Computed values

## CaZnO2 (No. 152), (10-10) surface, 6.3 Å thick layer
rigid-ion Morse (force field) results
surface energy: 1.18 J/m²

## Au2SnBi (Pmmn), (100) surface, 4.4 Å film
BLYP results
remark: doubtful: it includes the strain energy of another functional's geometry
surface energy: 0.24 J/m²

## AcHO2 (P21/m), (100) surface, 13.0 Å film
r²SCAN+D3(BJ)-ATM results
remark: doubtful: it includes the strain energy of another functional's geometry
surface energy: 0.65 J/m²

## Ta4W5 (No. 164), (10-10) surface, 7.8 Å thick layer
PBEsol results
surface energy: 3.62 J/m²

## CoCu2Al8 (No. 12), (001) surface, 14.9 Å thick layer
SevenNet-l3i5 (machine-learned potential) results
surface energy: 1.02 J/m²

## Ti3Cu2 (No. 139), (110) surface, 4.3 Å thick layer
LDA results
remark: doubtful: it includes the strain energy of another functional's geometry
surface energy: 1.95 J/m²

## Y5TiN6 (No. 12), (010) surface, 10.1 Å thick layer
LDA results
remark: doubtful: it includes the strain energy of another functional's geometry
surface energy: 2.13 J/m²

## SrTiO3 (R-3), (10-11) surface, 8.9 Å film
HSE06 results
surface energy: 0.68 J/m²

## Mo3Co3Al2 (No. 155), (10-10) surface, 8.0 Å thick layer
MACE-MPA-0 (machine-learned potential) results
surface energy: 2.19 J/m²

## CrRu2 (No. 62), (010) surface, 6.0 Å thick layer
MACE-MPA-0 (machine-learned potential) results
surface energy: 2.45 J/m²

## LaTlSeTe (R3m), (11-20) surface, 11.2 Å film
PBEsol results
surface energy: 0.57 J/m²

## SrIn8 (I4/mmm), (100) surface, 9.8 Å film
LDA results
remark: doubtful: it includes the strain energy of another functional's geometry
surface energy: 0.44 J/m²

## BaLa2Pt (No. 166), (11-20) surface, 4.2 Å thick layer
HSE06 results
remark: doubtful: it includes the strain energy of another functional's geometry
surface energy: 0.65 J/m²

## ZrTiFe2 (No. 123), (110) surface, 8.5 Å thick layer
HSE12s results
remark: doubtful: it includes the strain energy of another functional's geometry
surface energy: 3.01 J/m²

## YScRuAg (P4mm), (110) surface, 4.7 Å film
HSE06 results
remark: doubtful: it includes the strain energy of another functional's geometry
surface energy: 1.31 J/m²

## Fe2Sn13 (P-1), (100) surface, 13.6 Å film
HSE06 results
remark: doubtful: it includes the strain energy of another functional's geometry
surface energy: 0.44 J/m²